Simulation summary

At the G0W0@ωB97X-D3(BJ)//ωB97X-D3(BJ) level, gaseous SnH2(OMe2) (name: (dimethyl ether)dihydridotin) (remark: not checked against measurements) shows an IE of occupied level 2, numbered from the top with degenerate levels merged of 10.1 eV, an IE of occupied level 3, numbered from the top with degenerate levels merged of 11.6 eV, an IE of occupied level 4, numbered from the top with degenerate levels merged of 13.2 eV, an IE of occupied level 5, numbered from the top with degenerate levels merged of 14.6 eV, an IE of occupied level 6, numbered from the top with degenerate levels merged of 14.9 eV and an IE of occupied level 7, numbered from the top with degenerate levels merged of 15.2 eV.